First-principles data

tetragonal LiAg2SbS4 [I-4], +1% [110] uniaxial strain by HSE06 => minimum optical phonon frequency ω_min at the Γ point (imaginary modes negative) 34.16 cm-1
orthorhombic Ti2Cr [Cmcm], external pressure of 8 GPa by vdW-DF3-opt1 => N(E) within ~0.2 eV of E_F 1.376 states/eV per atom
orthorhombic ordered GaAs0.25Sb0.75 [Pmm2] by PBEsol => average volume per atom 27.0 Å3/atom
tetragonal TiTaHfAl5 [P4/mmm] by PBEsol => N(E) within ~0.2 eV of E_F 0.399 states/eV per atom, shear modulus (VRH average) 84.00 GPa, VRH Young's modulus 205.2 GPa, elastic stiffness constant C11 198.2 GPa, elastic stiffness constant C12 114.0 GPa, elastic stiffness constant C13 63.39 GPa
trigonal PtAs [P-3m1] by PBEsol (remark: without LO-TO splitting) => highest phonon wavenumber at q = 0 (without LO–TO splitting) 250 cm-1
monoclinic ordered Hg0.4Cd0.6 [C2/m] by PBEsol => bulk modulus B_0 52 GPa
triclinic Sr3CaRuN4 [P1] by r2SCAN => density 4.822 g/cm3, mean nearest-neighbour (NN) spacing 2.180 Å, lattice constant a 6.435 Å, b 6.806 Å, cell length c 8.557 Å, average nearest-neighbor distance around Ca (CN = 4) 2.425 Å
Al2GeS [I-42d], -1.5% biaxial strain in the (110) plane by SevenNet-l3i5 (machine-learned potential) => average volume per atom 22.5 Å3/atom